With HSE06, we obtain for Rh₂Ge (#62) a calculated VBM–CBM gap of 0.00 eV. With HSE06, we obtain for KVH2Cl8 (P-1) a calculated VBM–CBM gap of 1.93 eV. Calculations on Na2Ce2Br7 (Imm2) with HSE06 yield a calculated VBM–CBM gap of 0.83 eV. Calculations on ordered K₀.₅Li₀.₅BiF₄ (#2) with HSE06 yield a calculated VBM–CBM gap of 5.43 eV.